non-crystalline InGaZnO4 formed by cooling at 3 kelvin per picosecond, H atom (of a hydroxyl; nearest O at 0.963 and 2.81 Å; its O has Ga at 1.98 Å (which has 5 O), Ga at 2.04 Å (5 O), Zn at 2.40 Å (5 O)) at interstitial H (charge -1; as a hydroxyl; nearest metals Ga at 2.6 Å, Ga at 2.6 Å, Zn at 3.1 Å, Zn at 3.1 Å and Zn at 3.2 Å) by r²SCAN (remark: such values missed their lab check, which had only other elements; a learned potential made the glass; metals trap two of the electrons, and in HSE06 such forms are almost never as stable as charge +1; includes a lasting rearrangement of the glass) → ²H NMR quadrupolar coupling parameter C_Q 0.312 MHz, asymmetry ηQ of the quadrupole coupling tensor 0.04
gas-phase protolytic ligand exchange between Al(CH3)2Cl and (CH3)2NNH2 forming Al(CH3N(CH3)NH)(CH3)2 and HCl by ωB97M-V//ωB97X-D3(BJ) → ΔH_rxn at 298 K 65.4 kJ mol⁻¹, ΔG_rxn (100 °C, 1 bar) 78.2 kJ mol⁻¹, ΔG_rxn (200 °C, 1 bar) 81.5 kJ mol⁻¹, ΔG_rxn (300 °C, 1 bar) 84.5 kJ mol⁻¹, ΔG_rxn (400 °C, 1 bar) 87.3 kJ mol⁻¹
the reaction CCHCHCHCC* → CHCHCHC* + C2* on Si-terminated tetragonal WSi2(112) by RPBE//rev-vdW-DF2 → activation energy (Ea) relative to the adsorbed reactant state 1.72 eV
Si–H bond cleavage in SiHF2-H by HF2⁻ in aqueous solution, extra explicit waters: 3, etchant: 1 M, mechanism: associative by PBE0-D3(BJ)/SMD//B3LYP-D4 (remark: this method missed its lab check) → maximum Gibbs energy rise from the reactants or any minimum to a later transition state at 25 °C 37.7 kJ mol⁻¹, base-10 logarithm of the per-bond Eyring rate in s⁻¹ at 25 °C and an etchant concentration of 1 mol L⁻¹ 6.2